DFT results

We ran r2SCAN+rVV10 on C₈H₇ClO (P2₁2₁2₁) and found that its effective electron mass in the a direction is 2.0 mₑ, its electron effective mass along b is 2.6 mₑ and its effective electron mass in the c direction is 18 mₑ.
We ran r2SCAN+rVV10 on claudetite (As2O3) (P21/c) and found that its electron effective mass along b is 0.65 mₑ, its conduction-band effective mass normal to the (001) plane is 0.83 mₑ and its effective electron mass in the a direction is 1.9 mₑ.
When CsS₃ (P1̄) is calculated with r2SCAN+rVV10, the effective electron mass at 9° to the b* axis is 1.1 mₑ, the conduction-band effective mass at 9° from the a axis is 1.6 mₑ and the effective electron mass at 6° to the c direction is 5.1 mₑ.
When Ga₁₁Cs₈Cl (R3̄c) is calculated with DFT-r2SCAN, the ab-plane effective electron mass is 1.7 mₑ and the effective electron mass in the c direction is 0.62 mₑ.
When AlGaAg₂S₄ (I4̄) is calculated with DFT-r2SCAN, the ab-plane effective electron mass is 0.23 mₑ and the effective electron mass in the c direction is 0.22 mₑ.
When AcCe₂K₃Se₆ (C2/m) is calculated with r2SCAN+rVV10, the effective electron mass in the a direction is 18 mₑ and the electron effective mass along b is 18 mₑ.
When Rb₂B₂S₇ (C2/c) is calculated with r2SCAN+rVV10, the me* at 14° from the (100) plane normal is 0.40 mₑ, the effective electron mass at 14° to the c direction is 5.5 mₑ and the electron effective mass along b is 13 mₑ.
We ran DFT-r2SCAN on CuYCaSe₂S (Cmcm) and found that its effective electron mass in the a direction is 0.38 mₑ, its electron effective mass along b is 1.0 mₑ and its effective electron mass in the c direction is 1.1 mₑ.
When SrAgCrSe3 (P21/m) is calculated with DFT-r2SCAN, the electron effective mass along b is 0.81 mₑ, the effective electron mass in the a direction is 1.1 mₑ and the conduction-band effective mass normal to the (001) plane is 14 mₑ.
When C14H17NO3S (P21) is calculated with r2SCAN+rVV10, the effective electron mass in the a direction is 2.7 mₑ, the electron effective mass along b is 5.7 mₑ and the conduction-band effective mass normal to the (001) plane is 38 mₑ.
When Mo₂YBa₃O₉ (C2/m) is calculated with r2SCAN+U, the electron effective mass along b is 2.4 mₑ and the effective electron mass in the a direction is 3.0 mₑ.
We ran DFT-r2SCAN on K₂Cm₂Ti₃O₁₀ (I4/mmm) and found that its ab-plane effective electron mass is 0.45 mₑ.